Calculated properties

formula & space group & system & theory & remark & result \\
\hline
reaction ZrI4* → ZrI3* + I* on Si-terminated ZrSi2(021) (axes c < a < b) & - & - & rev-vdW-DF2 & this method puts whole depositions too far uphill & reaction energy with each species adsorbed separately -0.94 eV \\
AlMeCl2 adsorbed on Ir(111), with a quarter layer of O in fcc hollows (2×2) & - & coverage 0.98 per nm², intact & r²SCAN+rVV10 & at best metastable, as a reacted form is lower in r2SCAN+rVV10 & q$_{ads}$ (Bader, net) 0.27 e; ΔΦ$_{ads}$ 0.13 eV \\
4H-SiC & P63mc & B on C's site next to P on C's site, in its lowest form at each charge & HSE06 & not checked against measurements & lowest eigenvalue of the elastic dipole tensor in charge state 0 (positive for lattice expansion) 23.2 eV; second-largest principal component of the elastic dipole tensor for charge state 0 (positive if the defect expands the lattice) 24.5 eV; largest principal value of the elastic dipole tensor in charge state 0 (positive for lattice expansion) 24.6 eV \\
bare (110) face of tungsten & - & reaction Hf(NMe2)4 → C8H23HfN4* + H* (by C-H scission; Hf(NMe2)4 = tetrakis(dimethylamido)hafnium) at a full inhibitor layer of N,N-dimethylaniline (bound by PhNMe2 → C8H10N* + ½ H2; 2.0 per nm²), less one molecule per cell,, 1.48 nm² cell & r²SCAN+rVV10 & not checked against measurements & transition-state level, with the zero of energy at the separated reactants -0.85 eV; activation barrier relative to the adsorbed state 0.42 eV; transition-state destabilization by the inhibitor (positive if raised), inhibited minus uninhibited surface at their respective best sites 2.77 eV; energy of the adsorbed products relative to the separated reactants -2.02 eV \\
bare (0001) face of ruthenium & - & reaction HfCp(NMe2)3 → Hf(C5H5)(NMe2)2* + NMe2* (HfCp(NMe2)3 = (cyclopentadienyl)tris(dimethylamido)hafnium) at a full inhibitor layer of ethanethiol (bound by EtSH → C2H5S* + ½ H2; 6.3 per nm²), 1.57 nm² cell, gas at 10 Pa & transition-state theory on rev-vdW-DF2//r²SCAN+rVV10 & not checked against measurements; from a constrained structure, not a true saddle; the final products' energy is unknown; with estimated vibrations & log10 of the net rate per site in s⁻¹ at 150 °C, ignoring competing reactions -72.0; log10 of the net rate per site in s⁻¹ at 250 °C, ignoring competing reactions -59.6; log10 of the net rate per site in s⁻¹ at 350 °C, ignoring competing reactions -51.1 \\
surface reaction CH$_3$N(C)CHCH$_2$N(CH$_2$)CH$_2$_ads → CH$_3$N(C)CHCH$_2$_ads + CH$_2$NCH$_2$_ads at the Al/Co-terminated (110) surface of CoAl & - & - & RPBE//rev-vdW-DF2 & not checked against measurements & reaction energy with each species adsorbed separately -1.03 eV \\
decomposition of adsorbed cyclo[C(CH$_2$)CHCHCHCH] to adsorbed cyclo[C(CH)CHCHCHCH] and adsorbed H on Si-terminated PtSi(011) (cell axes b < a < c) & - & - & RPBE//rev-vdW-DF2 & not checked against measurements & reaction energy with each species adsorbed separately 0.42 eV \\
the gas-phase dissociation SnH3(NMe2)⁻ → SnH3⁻ + NMe2 & - & - & ωB97M-V//ωB97X-D3(BJ) & not checked against measurements; the ion is at best metastable & energy of dissociation at 0 K 0.45 eV \\
amorphous oxide with a metal composition of In:Ga:Zn = 3:1:1 & - & O atom (bonded to 1 In and 2 Zn; 3.60 Å from the defect) at interstitial H (charge -1; as a hydroxyl; nearest metals In at 2.7 Å, In at 2.8 Å, In at 2.9 Å, Ga at 2.9 Å and Zn at 3.1 Å) & HSE06 on r²SCAN geometries & such values missed their lab check; a learned potential made the glass; it may ionize in a larger cell; metals trap two of the electrons, and in HSE06 such forms are almost never as stable as charge +1; includes a lasting rearrangement of the glass & oxygen-17 quadrupolar coupling C_Q 5.30 MHz \\
aqueous-phase rupture of the Si–O linkage by H2O, facilitated by H$_3$PO$_4$, in aluminum silicate modeled as the cluster Si(OH)$_3$-OAl(OH)$_2$(H$_2$O) & - & 3 further explicit waters, etchant at 1 mol/L, associative path & ωB97M-V/SMD//B3LYP-D4 & this method missed its lab check; the change with temperature is unreliable; the metal has fewer neighbors than in many solids, so may react far more easily than its film; the metal may hold too few waters; forms with a further bridge, which can be much lower, were left out & ΔG‡ at 80 °C (maximum rise in G from the reactants or any prior minimum) 75.0 kJ/mol; lg(k/s⁻¹) per bond from Eyring theory at 80 °C and c(etchant) = 1 mol/L 1.8; ΔG‡ at 160 °C (maximum rise in G from the reactants or any prior minimum) 92.2 kJ/mol; lg(k/s⁻¹) per bond from Eyring theory at 160 °C and c(etchant) = 1 mol/L 1.8 \\
SiO$_2$-covered Si(110) & - & O atom (bonded to 2 Si at 1.63 to 1.64 Å with an angle of 121°; 2.8 Å from the defect's centre; 2.1 Å into the amorphous SiO2 from the interface) at an O vacancy (charge 0; 2.5 Å into the amorphous SiO2 from the interface) in a stack & PBEsol ΔSCF on HSE06 geometries & atoms' shifts narrowly missed their lab check; one small model of the interface & O 1s core-electron binding energy shift (ΔCEBE), zeroed at the interior average of the amorphous SiO$_2$ film without the defect -0.77 eV; initial-state component of the O 1s binding-energy shift, referenced to the average peak position inside the pristine a-SiO$_2$ -0.13 eV; final-state contribution to the O 1s core-level shift relative to the mean line inside defect-free amorphous SiO$_2$ -0.64 eV \\
gaseous NbO(OMe) & - & name: methoxooxoniobium & binary-encounter-Bethe (BEB) theory on Hartree-Fock orbitals with an ωB97M-V threshold & not checked against measurements; Hartree-Fock's electronic state may differ from DFT's & peak electron-impact total ionization cross section (TICS) 10.3 Å²; electron energy E$_{max}$ at peak ionization cross section 81 eV \\